First-principles data

IrGe (space group P2$_{1}$/c) (keeping the IrSi lattice) was studied in r2SCAN, where its ⟨d$_{NN}$⟩ equals 2.419 Å and its avg. NN distance at the Ge site (8 neighbors) equals 2.554 Å. Ga$_{2}$SeS (space group Cm) (-1% uniaxial strain parallel to [100]) was studied in GW (G0W0 from PBEsol) (remark: doubtful: the step to a band edge, which was taken from another method's bands, may not hold here), where its calculated electronic band gap equals 2.0 eV. Within PBEsol, Cu$_{8}$CaBaP$_{4}$ (space group C2/m) ((100) biaxial strain, ε = +1.5%) is found to have a mean density of states in a window of roughly ±0.4 eV centred on E$_{F}$ of 0.348 states/eV per atom, a strain energy E$_{s}$ of 3.182 meV/atom and an average of the two in-plane principal stresses (tension taken as positive) of 2.269 GPa. Within HSE06+D3(BJ), monoclinic Ca2TeSeS2 (space group Pm) (same cell size and shape as Ba2TeSeS2) is found to have a calculated lowest direct band-gap energy E$_{dir}$ of 2.011 eV.